First-principles data

## Co2PtTe4 (Fd-3m)
r2SCAN results
density of states within about 0.4 eV of the Fermi level: 0.409 states/eV per atom

## Ta₂WMo₂ (No. 42), (010) face, 9.1 Å film
PBEsol results
computed band gap: 0.00 eV

## CaNi₂SiAs (No. 107)
PBEsol results
density of states within about 0.4 eV of the Fermi level: 0.614 states/eV per atom

## SnPb₅S₃Te₃ (No. 8)
PET-OMat-S (machine-learned potential) results
formation energy: -0.42 eV/atom

## Ta₃W₂Fe (No. 123)
BLYP results
density of states within about 0.4 eV of the Fermi level: 0.686 states/eV per atom
spin polarisation near the Fermi level: 19.10 %
largest spin moment on one atom: 1.067 μB

## La2AlSi (P21/m)
PBEsol results
computed band gap: 0.00 eV

## HfTi₂Ru₂NiGa₂Al (No. 38)
PET-OMat-S (machine-learned potential) results
transverse speed of sound in a polycrystal: 2.515 km/s
elastic Debye temperature: 337.8 K

## NdO2 (C2/m)
TASK results
net magnetic moment: 1.00 μB/atom

## Mg₂AgAuO₄ (No. 65)
PBEsol results
density of states within about 0.4 eV of the Fermi level: 0.293 states/eV per atom
shear modulus (Hill average): 53.84 GPa
Young's modulus (Hill average): 143.3 GPa
highest zone-centre vibration of the computed cell: 650.6 cm⁻¹
Poisson's ratio (Hill average): 0.330
longitudinal speed of sound in a polycrystal: 5.372 km/s

## Co₈PdS₈ (No. 139), Ni atom occupying a Co lattice site (NiCo), 1 in 16
PBEsol results
substitution energy: 0.22 eV

## SrAs (P-6m2), (11-20) surface, 9.6 Å film
r2SCAN results
remark: doubtful: the gap is so narrow that the bands may be crossed or inverted
computed smallest direct gap: 0.107 eV

## MgBeSi₂P₄ (No. 82), Pb atom occupying a Si lattice site (PbSi) (site 2 of 2), 1 in 10
PBE0 results
computed widest gap near the Fermi level: 2.583 eV
computed gap between filled and empty levels: 2.583 eV

## Sn₂Ge₃S₂Se₃ (No. 8), (010) face, 5.9 Å film
TM results
remark: doubtful: it includes the strain energy of another functional's geometry
surface energy: 0.39 J/m2

## ZnTa2O6 (C2/m)
r2SCAN results
density: 7.864 g/cm³
mean distance to the nearest neighbour: 1.877 Å
lattice constant a: 9.833 Å
lattice constant b: 3.785 Å
lattice constant c: 6.516 Å
β of the conventional cell: 114.3 °

## Ta₄AlSi (No. 97)
PBEsol results
remark: without LO-TO splitting
highest zone-center phonon frequency: 467 cm-1

## Ba₈AuIn₂ (No. 12)
r2SCAN results
formation energy: -0.39 eV/atom